formula & symmetry & case & method & remark & result & measured \\
\hline
V6WGe & Pm-3 & - & HISS & - & mean density of states in a window of roughly ±0.4 eV centred on E_F 0.523 states/eV per atom & - \\
Ag4Zn5Al & P4/mmm & - & r2SCAN & - & V/N 16 Å³ per atom & - \\
Ta5Mo & P4/mmm & - & HSE06 & doubtful: it includes the strain energy of another functional's geometry & ΔE_f -0.1 eV atom⁻¹ & - \\
PtNi2Si3 & R3m & point defect Al_Si (site 1 of 3), 1 of 12 replaced & r2SCAN & - & cell length a 3.721 Å; cell parameter along the c axis 20.49 Å; average distance from the impurity site to the 10 nearest atoms 2.649 Å; volumetric strain based on volume per atom 0.570 % & - \\
Li2ThTl2S4 & C2/m & point defect Sb_S (next to 1 Li), 1 of 16 replaced & GAM & - & M_tot per cell 1.003 μB; maximum spin magnetic moment on a single atom 0.233 μB & - \\
Li3TaO4 & P2/c & P substituting for O (5-fold site), 1 in 16 & OFR2 & doubtful: it includes the strain energy of another functional's geometry & energy of substitution 7.3 eV & - \\
CdAl2SnO6 & R3 & neutral point defect V_Al (site 1 of 2), 40-atom supercell & DD-r²SCANH & doubtful & calculated largest E_g near the Fermi energy 2.533 eV; calculated HOMO-LUMO energy gap ΔE_HL 2.533 eV & - \\
BaAg3In & I4mm & - & SCAN+rVV10 & doubtful: it includes the strain energy of another functional's geometry & ΔE_f -0.2 eV atom⁻¹ & - \\
In2Ga2BAs5 & Cm & (010) surface, slab thickness = 5.9 Å & r²SCAN+SOC & doubtful: it includes the strain energy of another functional's geometry & surface energy γ 0.6 J/m² & - \\
MgAuIn & F-43m & point defect Ag_In, 1 of 16 replaced & OFR2 & doubtful: it includes the strain energy of another functional's geometry & energy of substitution 0.7 eV & - \\
monoclinic ZrO2 & - & point defect Ru_Zr, 25% Ru doping & r²SCAN+SOC & doubtful & calculated largest E_g near the Fermi energy 0.606 eV & undoped ZrO2 (monoclinic, P21/c): band gap = 5.83 eV (direct) \\
ordered La2Te2.75S0.25 & C2 & - & PBEsol & - & effective mass of electrons 0.43 m_e & - \\
PdCu4In & F-43m & point defect Zn_Cu, 1 of 16 replaced & LDA & - & mean density of states in a window of roughly ±0.4 eV centred on E_F 0.353 states/eV per atom & - \\
ZrTi2Mn & P4/mmm & (110) surface, slab thickness = 8.5 Å & TASK & - & mean density of states in a window of roughly ±0.2 eV centred on E_F 0.912 states/eV per atom & - \\
BaSrAg2Sb2Se6 & Pm & - & PBEsol & - & calculated band-gap energy 0.7 eV & - \\
Ga2SiO5 & Cmcm & - & rev-vdW-DF2 & - & direction-averaged hole mass m_h (harmonic mean) 1.511 m_e & - \\
In2AsSb & Pmc21 & (110) surface, 15.4 Å film & TM & - & E_vac − E_CBM 4.2 eV & - \\
MgPd2Cu & P4/mmm & - & optB88-vdW & - & mean density of states in a window of roughly ±0.4 eV centred on E_F 0.261 states/eV per atom & - \\
Sr2PdSn3 & Fmmm & - & PBEsol & - & mean density of states in a window of roughly ±0.4 eV centred on E_F 0.454 states/eV per atom & - \\
ZrCrNi4 & F-43m & - & HISS & not the ground state & mean density of states in a window of roughly ±0.4 eV centred on E_F 0.376 states/eV per atom; spin polarisation of the electronic states near the Fermi level -7.01 %; maximum spin magnetic moment on a single atom 3.985 μB & - \\
A-site-ordered perovskite LaRu4Cu3O12 & - & point defect F_O, 1 of 24 replaced & HSE06 & doubtful: the cell isn't fully relaxed & energy of substitution -0.9 eV & - \\
LiGaPb2O6 & P-31m & (10-10) surface, slab thickness = 14.0 Å & r2SCAN & - & E_vac − E_CBM 6.1 eV & - \\
CaHgSn & P63mc & - & HSE06 & doubtful: it includes the strain energy of another functional's geometry & ΔE_f -0.6 eV atom⁻¹ & - \\
TiRu6Al5 & C2/m & point defect In_Al (site 1 of 3), 1 of 15 replaced & PBEsol & - & energy of substitution 1.9 eV & - \\